According to HSE06+D3, ordered SbScSe1.5Te1.5 [R3m, No. 160] (ε_biax = -1% in the (0001) plane) has a lattice strain Δd/d0 of the (0001) planes of 0.664 %.
At the r²SCAN level, Cu7CdO8 [P3m1, No. 156] (ε_biax = -1% in the (0001) plane) shows a lattice strain Δd/d0 of the (0001) planes of 1.039 %.
At the r²SCAN level, GaNiTa [P-62m, No. 189] (ε_biax = -2% in the (0001) plane) shows a lattice strain Δd/d0 of the (0001) planes of 2.539 %.
At the r²SCAN level, Sr6Ca6SnSi5 [P-6] (-1.5% biaxial strain in the (0001) plane) shows a lattice strain Δd/d0 of the (0001) planes of 0.824 %.
At the HSE level, ordered Mg0.25Hg0.75S [R3m, No. 160] (ε_biax = +2.4% in the (0001) plane) shows a lattice strain Δd/d0 of the (0001) planes of -1.912 %.
According to r²SCAN, TcCsF6 [R-3m, No. 166] (ε_biax = -1.5% in the (0001) plane) has a lattice strain Δd/d0 of the (0001) planes of 1.542 %.
According to r²SCAN, NbTaZr [P3m1, No. 156] (ε_biax = -1.2% in the (0001) plane) has a lattice strain Δd/d0 of the (0001) planes of 1.265 %.
At the GGA-PBEsol level, CrMoCN [P3m1] (+2% biaxial strain in the (0001) plane) shows a lattice strain Δd/d0 of the (0001) planes of -0.905 %.
According to rev-vdW-DF2, HfW2O8 (hafnium tungstate) [P-3m1, No. 164] (ε_biax = +2% in the (0001) plane) has a lattice strain Δd/d0 of the (0001) planes of -7.928 %.
At the r2SCAN+D3(BJ) level, In7GaSe4S4 [P3m1] (+1.5% biaxial strain in the (0001) plane) shows a lattice strain Δd/d0 of the (0001) planes of -1.078 %.
According to r²SCAN, CuAuBr6 [R-3, No. 148] (ε_biax = -2% in the (0001) plane) has a lattice strain Δd/d0 of the (0001) planes of 1.811 %.
At the r2SCAN+rVV10 level, ScGe2BiTe5 [P3m1] (-1% biaxial strain in the (0001) plane) shows a lattice strain Δd/d0 of the (0001) planes of 0.773 %.
According to HSE, BiOsCa2O6 [R-3, No. 148] (ε_biax = -1% in the (0001) plane) has a lattice strain Δd/d0 of the (0001) planes of 0.970 %.
At the HSE06+D3 level, ordered Sn0.5Ge0.5S0.5Se1.5 [P3m1, No. 156] (ε_biax = +0.8% in the (0001) plane) shows a lattice strain Δd/d0 of the (0001) planes of -0.359 %.
According to r²SCAN, Ti3Si4C7 [R3m] (+2.4% biaxial strain in the (0001) plane) has a lattice strain Δd/d0 of the (0001) planes of -1.050 %.
According to HSE06+D3, Hf2SnSSe5 [P3m1] (-2% biaxial strain in the (0001) plane) has a lattice strain Δd/d0 of the (0001) planes of 0.911 %.